Simulation summary

two-layer pseudowollastonite (CaSiO3) in C2/c by r2SCAN+rVV10 -> net moment 0.0 μB/atom
trigonal Ba3Al3NbSi2O14 in P321 by HSE06 -> net moment 0.0 μB/atom
trigonal CaNi2F6 in P-31m by r2SCAN+U (remark: the magnetic order is undecided) -> net moment 0.4 μB/atom
triclinic Fe4(P4O13)(PO4)(P2O7) in P-1 by r2SCAN+U (remark: the magnetic order is undecided) -> net moment 0.1 μB/atom
monoclinic Hf8C2N3 in C2/m by r2SCAN -> net moment 0.0 μB/atom
Dy2Pd2Ga in Immm by r2SCAN (remark: 4f moments left out) -> net moment 0.0 μB/atom
ZrTiAs in I4/mmm by r2SCAN -> net moment 0.0 μB/atom
trigonal Rb2PtC2 in P-3m1 by HSE06 -> net moment 0.0 μB/atom
monoclinic Pb2YSbO6 in C2/c by r2SCAN -> net moment 0.0 μB/atom
rhombohedral Mg4TeS3 in R3m by r2SCAN+rVV10 -> net moment 0.0 μB/atom
cubic Lu3Au3Sb4 in I-43d by HSE06 -> net moment 0.0 μB/atom
titanite-type CaAlTaO5 by r2SCAN+rVV10 -> net moment 0.0 μB/atom